Crystal	Space group	Case	Functional	Remark	Result
PbCl₂	-	ultrathin sheet	DFT (PBE)	-	lattice constant a 4.375 Å; mean distance to the nearest neighbour 2.937 Å; height between the outermost atoms 2.998 Å; mean distance from Cl to its 3 nearest neighbours 2.937 Å
HfO2	P42/nmc	(100) surface, 3.6 Å film	DFT (PBEsol)	-	ionization energy 6.13 eV
GeSiO₄	P2₁/c, no. 14	-	HSE06@PBE	-	theoretical band gap 4.96 eV
CoPd3	Pm-3m	-	AM05	doubtful	mean Fermi velocity 2.117 10⁵ m/s